DFT results

[DFT (r2SCAN)] dicalcium uranate (C2/c, No. 15): clamped-ion permittivity ε_∞ computed with the r2SCAN functional = 3.74
[DFT (r2SCAN)] ZnTe (F-43m): clamped-ion permittivity ε_∞ computed with the r2SCAN functional = 7.82; vs measured: electronic permittivity = 7.3 (cubic, 300 K)
[DFT (r2SCAN)] X2-scandium oxyorthosilicate (C2/c, No. 15): clamped-ion permittivity ε_∞ computed with the r2SCAN functional = 3.62
[DFT (r2SCAN)] Ca4Al2Si2O11 (R-3c, No. 167): clamped-ion permittivity ε_∞ computed with the r2SCAN functional = 3.23
[DFT (r2SCAN)] CaIn2P2 (P63/mmc, No. 194): clamped-ion permittivity ε_∞ computed with the r2SCAN functional = 10.13
[DFT (r2SCAN)] cubic boron arsenide: clamped-ion permittivity ε_∞ computed with the r2SCAN functional = 9.30
[DFT (r2SCAN)] Al2CS (I-42d, No. 122): clamped-ion permittivity ε_∞ computed with the r2SCAN functional = 6.01
[DFT (r2SCAN)] ordered Zr0.5Ti0.5O2 (P21212, No. 18): clamped-ion permittivity ε_∞ computed with the r2SCAN functional = 5.65
[DFT (r2SCAN)] ScGa(BO3)2 (R-3): clamped-ion permittivity ε_∞ computed with the r2SCAN functional = 3.57
[DFT (r2SCAN)] Li3VS4 (I-42m): clamped-ion permittivity ε_∞ computed with the r2SCAN functional = 4.63
[DFT (r2SCAN)] rhodium(III) oxide(II): clamped-ion permittivity ε_∞ computed with the r2SCAN functional = 14.79
[DFT (r2SCAN)] La2MgGeO6 (R-3): clamped-ion permittivity ε_∞ computed with the r2SCAN functional = 4.38
[DFT (r2SCAN)] bismuth tantalate (I41/amd, No. 141): clamped-ion permittivity ε_∞ computed with the r2SCAN functional = 4.62
[DFT (r2SCAN)] ordered Mg0.75Zn0.25Se (P-43m, No. 215): clamped-ion permittivity ε_∞ computed with the r2SCAN functional = 4.70
[DFT (r2SCAN)] CaSc2S4 (Pnma, No. 62): clamped-ion permittivity ε_∞ computed with the r2SCAN functional = 6.78
[DFT (r2SCAN)] CuGa3P2Se2 (Fmm2, No. 42): clamped-ion permittivity ε_∞ computed with the r2SCAN functional = 9.72
[DFT (r2SCAN)] Sr5Nb4O15 (P-3m1, No. 164): clamped-ion permittivity ε_∞ computed with the r2SCAN functional = 4.50
[DFT (r2SCAN)] CsMgH3 (R-3m, No. 166): clamped-ion permittivity ε_∞ computed with the r2SCAN functional = 3.38
[DFT (r2SCAN)] MgHg2Te3 (Imm2, No. 44): clamped-ion permittivity ε_∞ computed with the r2SCAN functional = 9.51
[DFT (r2SCAN)] Mg2Ge3O8 (C2/m, No. 12): clamped-ion permittivity ε_∞ computed with the r2SCAN functional = 3.28
[DFT (r2SCAN)] LaHfSbO6 (P312): clamped-ion permittivity ε_∞ computed with the r2SCAN functional = 3.81
[DFT (r2SCAN)] Ag2HgGeSeS3 (Cm, No. 8): clamped-ion permittivity ε_∞ computed with the r2SCAN functional = 8.32
[DFT (r2SCAN)] Ag4TeSe2 (P1, No. 1): clamped-ion permittivity ε_∞ computed with the r2SCAN functional = 14.33
[DFT (r2SCAN)] BaZn2BeO4 (I-42m, No. 121): clamped-ion permittivity ε_∞ computed with the r2SCAN functional = 4.18
[DFT (r2SCAN)] Si(SeO4)2 (C2/c, No. 15): clamped-ion permittivity ε_∞ computed with the r2SCAN functional = 2.81
[DFT (r2SCAN)] grossular (Ca3Al2Si3O12): clamped-ion permittivity ε_∞ computed with the r2SCAN functional = 3.06
[DFT (r2SCAN)] Sr14Nb6O29 (P1, No. 1): clamped-ion permittivity ε_∞ computed with the r2SCAN functional = 3.72
[DFT (r2SCAN)] Cu2ZnSiSe2S2 (Pc, No. 7): clamped-ion permittivity ε_∞ computed with the r2SCAN functional = 7.32
[DFT (r2SCAN)] ZrSn2O6 (P-31m, No. 162): clamped-ion permittivity ε_∞ computed with the r2SCAN functional = 4.33
[DFT (r2SCAN)] barium tritelluride (P-421m, No. 113): clamped-ion permittivity ε_∞ computed with the r2SCAN functional = 10.40
[DFT (r2SCAN)] Cu2HgSiSe3S (Cm, No. 8): clamped-ion permittivity ε_∞ computed with the r2SCAN functional = 10.46
[DFT (r2SCAN)] ordered CdTe0.25S0.75 (I-42m, No. 121): clamped-ion permittivity ε_∞ computed with the r2SCAN functional = 6.08